1. Si$_2$Sb$_2$Te$_3$S$_3$ in P1: rev-vdW-DF2 average volume per atom 28 Å³/atom
2. Ca$_2$Ni in P$\bar{1}$: PET-OMat-S (machine-learned potential) average volume per atom 29 Å³/atom
3. La$_4$PS$_3$ in I4/mmm: vdW-DF3-opt1 average volume per atom 25 Å³/atom
4. MgIrO$_4$ in P2$_1$/c: GGA-PBEsol average volume per atom 11 Å³/atom
5. LuCuAl in P$\bar{6}$2m: r2SCAN meta-GGA average volume per atom 18 Å³/atom
6. Sr$_2$ZrPbO$_6$ in R3: HSE06 hybrid DFT average volume per atom 14 Å³/atom
7. Co$_3$PtPd in R3m: SevenNet-0 (machine-learned potential) average volume per atom 13 Å³/atom
8. SrHOBr in C2/m: r²SCAN+D3(BJ) average volume per atom 20 Å³/atom